Computed values

Compound; Symmetry; Case; Method; Remark; WF [eV]
AgNiO₂ (100); C2/m, monoclinic; 15.6 Å film; PBEsol; doubtful; 5.24